{"compound": "trigonal Na2MoCl6", "space_group": "#162", "method": "r²SCAN", "volume [Å³ per atom]": 24.2}
{"compound": "monoclinic CuSn2As3(010)", "space_group": "#9", "system": "12.4 Å thick", "method": "HSE", "remark": "doubtful: the gap is so narrow that the bands may be crossed or inverted", "computed smallest direct gap [eV]": 0.539}
{"compound": "Hf5Pd3", "space_group": "P4/mmm", "system": "(110) surface, 6.9 Å film", "method": "r²SCAN+SOC", "density of states within about 0.2 eV of the Fermi level [states/eV per atom]": 1.064}
{"compound": "orthorhombic ScIrGa", "space_group": "#62", "method": "GGA-PBEsol", "density of states within about 0.4 eV of the Fermi level [states/eV per atom]": 0.524}
{"compound": "monoclinic BaSrCa2Pt", "space_group": "#10", "system": "Zr_Ca center, sublattice concentration 1/12", "method": "HSEsol", "density of states within about 0.4 eV of the Fermi level [states/eV per atom]": 0.707}
{"compound": "monoclinic Sr2Mg3Ag2", "space_group": "#12", "system": "Al_Mg center (next to 4 Ag and 2 Mg), sublattice concentration 1/12", "method": "MS0", "density of states within about 0.4 eV of the Fermi level [states/eV per atom]": 0.531}
{"compound": "tetragonal Sc4SiGeO10", "space_group": "#119", "method": "DFT-LDA", "remark": "doubtful: it includes the strain energy of another functional's geometry", "formation energy [eV per atom]": -3.34}
{"compound": "monoclinic Cd3ZnSn2O8", "space_group": "#6", "system": "V_O⁰ center (site 3 of 8), 28-atom supercell, elemental reference states", "method": "HSE", "remark": "doubtful: it includes the strain energy of another functional's geometry", "formation energy [eV]": 3.69}
{"compound": "triclinic HgZnTe2", "space_group": "#1", "system": "V_Te⁰ center (site 1 of 6), supercell size: 24 atoms", "method": "PBE0-1/3", "computed widest gap near the Fermi level [eV]": 2.395, "computed gap between filled and empty levels [eV]": 2.395}
{"compound": "monoclinic Ba2Y2O5(010)", "space_group": "#12", "system": "8.5 Å thick", "method": "r²SCAN+SOC", "surface energy [J/m²]": 0.82}
{"compound": "CrAs2", "space_group": "Pnn2", "system": "Ge substituting for As, 1 in 24", "method": "GGA-PBEsol", "net spin moment of the cell [μB]": 0.926, "largest spin moment on one atom [μB]": 2.466}
{"compound": "orthorhombic CuPdBiSe3", "space_group": "#19", "method": "GGA-PBEsol", "computed band gap [eV]": 0.33}
{"compound": "monoclinic Ag2CdSiS3Se(010)", "space_group": "#8", "system": "11.7 Å thick", "method": "WC", "ionization energy [eV]": 5.76}
{"compound": "tetragonal LaRuGe3", "space_group": "#107", "method": "GGA-PBEsol", "formation energy [eV per atom]": -0.67}
{"compound": "orthorhombic Si6C5Ge", "space_group": "#21", "system": "C_i⁰ center, supercell size: 72 atoms", "method": "B3LYP", "computed widest gap near the Fermi level [eV]": 0.989, "computed gap between filled and empty levels [eV]": 0.989}
{"compound": "monoclinic AuZn5", "space_group": "#11", "method": "AM05", "density of states within about 0.4 eV of the Fermi level [states/eV per atom]": 0.251}
{"compound": "tetragonal V3W2Al", "space_group": "#123", "system": "neutral vanadium-on-Al antisite, supercell size: 24 atoms", "method": "vdW-DF3-opt1", "density of states within about 0.4 eV of the Fermi level [states/eV per atom]": 0.920}
{"compound": "rhombohedral KCd4As3", "space_group": "#166", "system": "V_K⁰ center, 32-atom supercell, elemental reference states", "method": "GGA-PBEsol", "formation energy [eV]": 2.16}
{"compound": "stannite Cu2CdSnSe4", "space_group": "I-42m", "method": "HISS+SOC", "computed gap between filled and empty levels [eV]": 0.922}
{"compound": "cubic perovskite BaNbO3", "space_group": "Pm-3m", "system": "Hf substituting for Nb, 1 in 8", "method": "mBEEF", "density of states within about 0.4 eV of the Fermi level [states/eV per atom]": 0.276}
{"compound": "triclinic H2AlCl5", "space_group": "#1", "method": "DFT-LDA", "remark": "doubtful", "hole mass (harmonic mean over directions) [m_e]": 4.342}
{"compound": "HgZn3S3Se", "space_group": "R3m", "system": "(11-20) surface, 9.8 Å film", "method": "HISS", "ionization energy [eV]": 6.72}
{"compound": "cubic ScZrZn2", "space_group": "#225", "system": "Zr_Sc⁰ center, 32-atom supercell, elemental reference states", "method": "r²SCAN+SOC", "formation energy [eV]": 0.05}
{"compound": "Y2Si2O7", "space_group": "P43212", "measured": "Y2Si2O7 (γ, P21/c): bulk modulus 112 GPa (ceramic)", "method": "GGA-PBEsol", "bulk modulus [GPa]": 155}